Computed values

| compound | case | method | remark | highest filled level relative to the polar Pca21 film's (aligned at the anions) [eV] | lowest empty level relative to the polar Pca21 film's (aligned at the anions) [eV] |
|---|---|---|---|---|---|
| polar o-ZrO₂ with 6.25% of the cations replaced by In and 1.56% of the O sites left vacant as compensation | clamped to the polar phase's (001) plane at -2% biaxial strain, in its own lowest orientation, one quasi-random Zr30In2O63 cell | HSE06 on r²SCAN+rVV10 geometries | not checked against measurements | -0.06 | -0.06 |
| antipolar Pbca phase of ZrO₂ with Ga substituted on 12.5% of the cation sites and 3.12% of the O sites vacant for charge compensation | clamped to the polar phase's (001) plane at 0% biaxial strain, in its own lowest orientation, one quasi-random Zr28Ga4O62 cell | HSE06 on r²SCAN+rVV10 geometries | not checked against measurements; the polar phase is strongly distorted | 0.00 | -0.15 |
| polar orthorhombic Hf₀.₅Zr₀.₅O₂ (space group Pca2_1) with 6.25% of the cations replaced by Al and 6.25% by Ta | clamped to the polar phase's (001) plane at 0% biaxial strain, in its own lowest orientation, one quasi-random Hf14Zr14Al2Ta2O64 cell | HSE06 on r²SCAN+rVV10 geometries | not checked against measurements | 0.00 | 0.00 |
| monoclinic (P21/c) HfO2 with Sn on 6.25% of the cation sites | clamped to the polar phase's (001) plane at -2% biaxial strain, in its own lowest orientation, one quasi-random Hf30Sn2O64 cell | HSE06 on r²SCAN+rVV10 geometries | not checked against measurements | -0.07 | -0.23 |